{"formula": "unsupported 8-cation-layer HfO2 (100) slab cleaved from the tetragonal P42/nmc phase", "case": "indices based on a 3.6 × 3.6 × 5.2 Å unit cell, bare surfaces", "xc": "one-shot HSE06 on r2SCAN+rVV10 orbitals and geometries", "remark": "not checked against measurements; the film left that phase as it relaxed, and what it became depends on the search; the k-mesh can miss a band edge", "ionisation energy (mean of both faces) [eV]": 6.71, "electron affinity (mean of both faces) [eV]": 1.26, "calculated band gap (counting any surface states) [eV]": 5.45}
{"formula": "a free-standing (100) film of 5 cation layers cut from antipolar orthorhombic (Pbca) Hf0.5Zr0.5O2", "case": "indexed on a 10.0 × 5.2 × 5.1 Å cell, Hf and Zr in alternate planes, bare", "xc": "HSE06 on r2SCAN+rVV10 geometries", "remark": "not checked against measurements; the k-mesh can miss a band edge", "ionisation energy (face with the higher vacuum level) [eV]": 8.19, "ionisation energy (face with the lower vacuum level) [eV]": 7.90, "electron affinity (face with the higher vacuum level) [eV]": 3.16, "electron affinity (face with the lower vacuum level) [eV]": 2.87, "calculated band gap (counting any surface states) [eV]": 5.03}
{"formula": "free-standing (011) slab of polar orthorhombic (Pca21) ZrO2 with 8 cation layers", "case": "polar axis along c, clean surfaces, labeled by the as-cut polarization", "xc": "one-shot HSE06 on r2SCAN+rVV10 orbitals and geometries", "remark": "not checked against measurements; the film left that phase as it relaxed, and what it became depends on the search; the k-mesh can miss a band edge", "ionisation energy (polarization's positive face) [eV]": 6.95, "ionisation energy (polarization's negative face) [eV]": 6.95, "electron affinity (polarization's positive face) [eV]": 1.62, "electron affinity (polarization's negative face) [eV]": 1.62, "calculated band gap (counting any surface states) [eV]": 5.33}
{"formula": "a free-standing (100) film of 6 cation layers cut from β (C2/m) Ga2O3", "case": "indexed on a 12.2 × 3.0 × 5.8 Å cell, bare", "xc": "r2SCAN+rVV10", "remark": "not checked against measurements; the k-mesh can miss a band edge", "ionisation energy (mean of both faces) [eV]": 7.34, "electron affinity (mean of both faces) [eV]": 4.44, "calculated band gap (counting any surface states) [eV]": 2.90}